Simulation summary

- Al₃Cu₇Ca₂ (space group P2/m, No. 10): r2SCAN V/N 15.7 Å³/atom
- BeAl2SiN4 (space group I-42m): PBEsol, with HSE06's band energies electron mobility weighted by the density-of-states effective mass to the power 3/2 190 cm² V⁻¹ s⁻¹, c-axis electron mobility (tetragonal, trigonal or hexagonal) 640 cm² V⁻¹ s⁻¹